First-principles data

Within r2SCAN+rVV10, GaSc5S4 in I4/m is found to have a net magnetic moment of 0.00 μB/atom.
Within HSE, double perovskite TaAlCa2O6 is found to have a volume of 11.1 Å³/atom.
TiCu3Al in R-3m was studied in r²SCAN, where its largest atomic moment equals 0.66 μB, its magnetisation equals 0.20 T, its size of the spin polarisation at Fermi level equals 13 % and its lead of parallel spins over the best other order equals 6 meV per magnetic atom.
Within r²SCAN, the (130) surface of V3GaN in Cmcm is found to have a work function of 4.39 eV.